1. triclinic In6AlGaSe6S2 (#1): HSE06+D3 mixing enthalpy with respect to Cm In3GaSe3S and Cm In3AlSe3S -0.289 meV atom⁻¹